DFT results

Q: What does r2SCAN+D3(BJ) give for trigonal Ti2Mo2S5Se3 (P3m1, #156) (+2.25% [11-20]/[1-100] shear strain)?
A: The density of states within about 0.4 eV of the Fermi energy is 0.241 states/eV per atom, the E_strain is 1.818 meV/atom and the shear stress is 1.349 GPa.

Q: What does DFT-PBEsol give for tetragonal Cu2O (dicopper oxide) (P43212, #96)?
A: The density of states within about 0.4 eV of the Fermi energy is 0.071 states/eV per atom and the relative energy vs. the Pn-3m polymorph is 150.3 meV/atom.